ZrTi6Sn4 [C2/m] | AM05 | mean density of states in a window of roughly ±0.4 eV centred on EF 1.068 states/eV per atom
TaMnNi₁₄ [P4/mmm], neutral Nᵢ center, 32-atom supercell | vdW-DF2 | mean density of states in a window of roughly ±0.4 eV centred on EF 1.308 states/eV per atom | spin polarization ratio near the Fermi energy -26.51 % | net spin magnetization integrated over the cell 13.34 Bohr magnetons | maximum local spin moment 3.132 Bohr magnetons
Sc₄PtCu₂Al [R3̄m], Ni(Cu) center, on 1 of 8 sublattice sites | optB86b-vdW | mean density of states in a window of roughly ±0.4 eV centred on EF 0.689 states/eV per atom
La₂NiZnO₆ [C2/m] | DD-r2SCANH | theoretical max. energy gap near EF 2.020 eV | theoretical occupied-unoccupied gap 2.020 eV
Zr4C3P [R-3m], neutral N interstitial, 32-atom cell, from the pure elements | PET-OMat-S (machine-learned potential) | ΔEf 1.66 eV
YRuIn₅ [P4/mmm], neutral V(Ru) center, 28-atom supercell | r2SCAN meta-GGA | mean density of states in a window of roughly ±0.4 eV centred on EF 0.362 states/eV per atom
Ba₂Pd₆AlB [C2/m] | vdW-DF3-opt1 | mean density of states in a window of roughly ±0.4 eV centred on EF 0.382 states/eV per atom
PdPtGe [P6₃mc], neutral Ptᵢ center, pure-element reservoirs, 36-atom supercell | PET-OMat-S (machine-learned potential) | ΔEf 2.06 eV
tetragonal SrHfO3 [I4/mcm], Rb substituting for Sr, 1 in 8 | r2SCAN meta-GGA | lattice parameter along the a axis 5.776 Å | c 8.284 Å | average distance from the dopant site to its 8 nearest neighbors 2.926 Å | relative change in volume per atom 1.038 %
MgPd2Ag6 [C2/m], (001) surface, 12.0 Å film | EAM (force field) | E_surf 1.27 J/m²
Ga₅AlN₅As [P3] | HSE06 hybrid DFT | bulk modulus B 165 GPa
Bi₃O₄Br [P4/mmm], Ge(Bi) center (8-fold site), on 1 of 12 sublattice sites | evGW@r2SCAN | theoretical occupied-unoccupied gap 1.241 eV